DFT results

r2SCAN predicts that Ni3BAs [C2/m] has a ratio of absorption cross-section to particle volume for a small sphere suspended in water at wavelengths of 400 to 700 nm of 16 μm²/μm³ and a ratio of absorption cross-section to particle volume for a small sphere suspended in water at wavelengths of 700 to 1350 nm of 4.7 μm²/μm³.
r2SCAN gives RhPdGe2 [Pmn21] a ratio of absorption cross-section to particle volume for a small sphere suspended in water at wavelengths of 400 to 700 nm of 11 μm²/μm³ and a ratio of absorption cross-section to particle volume for a small sphere suspended in water at wavelengths of 700 to 1350 nm of 4.0 μm²/μm³.
r2SCAN gives Sr3Ag4Si4 [Immm] a ratio of absorption cross-section to particle volume for a small sphere suspended in water at wavelengths of 400 to 700 nm of 23 μm²/μm³ and a ratio of absorption cross-section to particle volume for a small sphere suspended in water at wavelengths of 700 to 1350 nm of 11 μm²/μm³.
r2SCAN predicts that LaRh3As [I4mm] has a ratio of absorption cross-section to particle volume for a small sphere suspended in water at wavelengths of 400 to 700 nm of 14 μm²/μm³ and a ratio of absorption cross-section to particle volume for a small sphere suspended in water at wavelengths of 700 to 1350 nm of 4.2 μm²/μm³.
r2SCAN gives Mg2RuIrSn4 [Amm2] a ratio of absorption cross-section to particle volume for a small sphere suspended in water at wavelengths of 400 to 700 nm of 12 μm²/μm³ and a ratio of absorption cross-section to particle volume for a small sphere suspended in water at wavelengths of 700 to 1350 nm of 6.1 μm²/μm³.
r2SCAN predicts that Mg4RhGa [C2/c] has a ratio of absorption cross-section to particle volume for a small sphere suspended in water at wavelengths of 400 to 700 nm of 16 μm²/μm³ and a ratio of absorption cross-section to particle volume for a small sphere suspended in water at wavelengths of 700 to 1350 nm of 3.1 μm²/μm³.
r2SCAN gives Pt2As [C2/m] a ratio of absorption cross-section to particle volume for a small sphere suspended in water at wavelengths of 400 to 700 nm of 14 μm²/μm³ and a ratio of absorption cross-section to particle volume for a small sphere suspended in water at wavelengths of 700 to 1350 nm of 4.5 μm²/μm³.
r2SCAN gives Sr3Pt2Si2 [Immm] a ratio of absorption cross-section to particle volume for a small sphere suspended in water at wavelengths of 400 to 700 nm of 25 μm²/μm³ and a ratio of absorption cross-section to particle volume for a small sphere suspended in water at wavelengths of 700 to 1350 nm of 4.6 μm²/μm³.
r2SCAN gives Zr6AuZn5 [Immm] a ratio of absorption cross-section to particle volume for a small sphere suspended in water at wavelengths of 400 to 700 nm of 14 μm²/μm³ and a ratio of absorption cross-section to particle volume for a small sphere suspended in water at wavelengths of 700 to 1350 nm of 5.2 μm²/μm³.
r2SCAN predicts that Ba2AgGa3Al4 [P-4m2] has a ratio of absorption cross-section to particle volume for a small sphere suspended in water at wavelengths of 400 to 700 nm of 12 μm²/μm³ and a ratio of absorption cross-section to particle volume for a small sphere suspended in water at wavelengths of 700 to 1350 nm of 5.5 μm²/μm³.
r2SCAN gives Zr8Al2C3N3 [P-3m1] a ratio of absorption cross-section to particle volume for a small sphere suspended in water at wavelengths of 400 to 700 nm of 18 μm²/μm³ and a ratio of absorption cross-section to particle volume for a small sphere suspended in water at wavelengths of 700 to 1350 nm of 5.2 μm²/μm³.
r²SCAN+rVV10 predicts that SrCa2SnN [P4/mmm] has a ratio of absorption cross-section to particle volume for a small sphere suspended in water at wavelengths of 400 to 700 nm of 8.7 μm²/μm³ and a ratio of absorption cross-section to particle volume for a small sphere suspended in water at wavelengths of 700 to 1350 nm of 18 μm²/μm³.
r2SCAN predicts that MnFeIr6 [P4/mmm] has a ratio of absorption cross-section to particle volume for a small sphere suspended in water at wavelengths of 400 to 700 nm of 7.8 μm²/μm³ and a ratio of absorption cross-section to particle volume for a small sphere suspended in water at wavelengths of 700 to 1350 nm of 2.3 μm²/μm³.
r2SCAN gives Ni5Ga6 [Immm] a ratio of absorption cross-section to particle volume for a small sphere suspended in water at wavelengths of 400 to 700 nm of 21 μm²/μm³ and a ratio of absorption cross-section to particle volume for a small sphere suspended in water at wavelengths of 700 to 1350 nm of 7.1 μm²/μm³.
r²SCAN+rVV10 gives K9O2Br3F [P-3m1] a ratio of absorption cross-section to particle volume for a small sphere suspended in water at wavelengths of 400 to 700 nm of 1.3 μm²/μm³ and a ratio of absorption cross-section to particle volume for a small sphere suspended in water at wavelengths of 700 to 1350 nm of 7.2 μm²/μm³.
r2SCAN gives CaPd3Au [Imma] a ratio of absorption cross-section to particle volume for a small sphere suspended in water at wavelengths of 400 to 700 nm of 21 μm²/μm³ and a ratio of absorption cross-section to particle volume for a small sphere suspended in water at wavelengths of 700 to 1350 nm of 6.0 μm²/μm³.